First-principles data

Compound	Symmetry	Case	Method	Remark	Configurational energy relative to the ordered C2 structure containing 75% unlike pairs [meV/atom]
monoclinic GeSiO₄	C2	C2-ordered, unlike-pair fraction 12%	optB86b-vdW	doubtful: it includes the strain energy of another functional's geometry	-15.55